First-principles data

[WC] Ga2Li2S3Se (C2) (remark: doubtful: it includes the strain energy of another functional's geometry): enthalpy of mixing ΔH_mix from the I-42d end members LiGaS2 and LiGaSe2 = 3.015 meV/atom